Computed values

Q: What does r2SCAN+rVV10 give for Na₂Ag₂I [R-3m, no. 166]?
A: The optical transmission window width above the lowest-energy plasmon is 0.38 eV, the hyperbolic window width ΔE is 1.49 eV, the C* (CIE L*C*h) is 23, the CIELAB L* is 78, the a* (redness/greenness) is -4 and the b* value is 23.

Q: What does r2SCAN+rVV10 give for GeNb₃S₆ [P6₃/mcm, no. 193]?
A: The optical transmission window width above the lowest-energy plasmon is 0.00 eV, the hyperbolic window width ΔE is 0.00 eV, the C* (CIE L*C*h) is 2, the CIELAB L* is 70, the a* (redness/greenness) is -1 and the b* value is 1.